DFT results

When N<sub>2</sub>H<sub>4</sub> adsorbed on Ru(0001) precovered with 2.0 tmm per nm² (1.02 nm² cell, tmm: trimethylenemethane) is calculated with rev-vdW-DF2, the shortest interfacial N–Ru bond, adsorbate N to surface Ru is 2.19 Å, the d_N–H of the adsorbed species is 1.03 Å and the N–N bond length in the adsorbate is 1.47 Å.